Simulation summary

Ca1 Fe1 Ga9 (P63/mmc) by PBE → cell length a 7.583 angstrom, c lattice constant 8.021 angstrom
Nb4CN3 (P-6m2) by MACE-MPA-0 (machine-learned potential) → total energy with respect to the Fmm2-ordered phase -16.49 meV per atom